First-principles data

formula, system, functional, remark, result
a-SiO2 with an OH site density of 4.1 sites/nm², "reaction Ru(tmm)(CO)3 → Ru(tmm)(CO)2* + CO (Ru(tmm)(CO)3 = tricarbonyl(trimethylenemethane)ruthenium) at a full inhibitor layer of butyltrihydroxysilane (bound by Si(nBu)(OH)3 + H* → SiC4H11O2* + H2O; 2.8 per nm²), less one molecule per cell,, 1.45 nm² surface unit cell, gas-phase pressure of 10 Pa", transition-state theory on HSE06-D3(BJ)//r²SCAN+rVV10, not checked against measurements; one patch of a glass that a learned potential made; the slab has a lower form; with estimated vibrations, "log10 of the net rate per site in s⁻¹, ignoring competing reactions (150 °C) -15.8; log10 of the net rate per site in s⁻¹, ignoring competing reactions (250 °C) -13.1; log10 of the net rate per site in s⁻¹, ignoring competing reactions (350 °C) -11.3"
0.25 ML O(hcp)/Ru(0001) in the (2×2) phase, "reaction aniline → C6H7N* (in which its C bonds to the surface's O), 1.01 nm² surface unit cell, gas-phase pressure of 10 Pa", transition-state theory on r²SCAN+rVV10, "this method missed its lab check on sticking probabilities; the product can fall back, so it assumes a further step that takes 1 s; with estimated vibrations", "log10 of the net rate per site in s⁻¹, ignoring competing reactions (150 °C) -1.0; log10 of the net rate per site in s⁻¹, ignoring competing reactions (250 °C) 0.6; log10 of the net rate per site in s⁻¹, ignoring competing reactions (350 °C) 0.1; log10 of the net rate per site in s⁻¹, ignoring competing reactions (450 °C) -1.7"
bare W(110) slab, "reaction HfCp(NMe2)3 → C11H22HfN3* + H* (by C-H scission; HfCp(NMe2)3 = (cyclopentadienyl)tris(dimethylamido)hafnium) at a full inhibitor layer of butanoic acid (bound by nPrCOOH → C4H7O* + O* + ½ H2; 4.0 per nm²), 1.48 nm² surface unit cell, gas-phase pressure of 10 Pa", transition-state theory on rev-vdW-DF2//r²SCAN+rVV10, "not checked against measurements; a product has no bond to the surface, and might desorb; assumes that the H is carried off; with estimated vibrations", "log10 of the net rate per site in s⁻¹, ignoring competing reactions (150 °C) -7.8; log10 of the net rate per site in s⁻¹, ignoring competing reactions (250 °C) -7.7; log10 of the net rate per site in s⁻¹, ignoring competing reactions (350 °C) -7.6"
amorphous Si3N4 with 4.3 NH2 and 4.3 NH per nm², "reaction [C5H7O2]* + Ru(cymene)(chd) → [C5H7O2]Ru(cymene)* + chd (Ru(cymene)(chd) = (1,3-cyclohexadiene)(p-cymene)ruthenium) at a full inhibitor layer of acetylacetone (enol) (bound by Hacac + NH2* → C5H7O2* + NH3; 3.4 per nm²), less one molecule per cell,, 1.16 nm² cell, gas at 10 Pa", transition-state theory on optB88-vdW//r²SCAN+rVV10, "not checked against measurements; a spectator ligand has slipped on or left its metal; crowded by its periodic images; from a constrained structure, not a true saddle; its edge-sharing tetrahedra may be unusually reactive; one patch of a glass that a learned potential made; the products lie above the transition state; the slab has a lower form; with estimated vibrations", "log10 of the net rate per site in s⁻¹, ignoring competing reactions (150 °C) -19.6; log10 of the net rate per site in s⁻¹, ignoring competing reactions (250 °C) -15.9; log10 of the net rate per site in s⁻¹, ignoring competing reactions (350 °C) -13.4"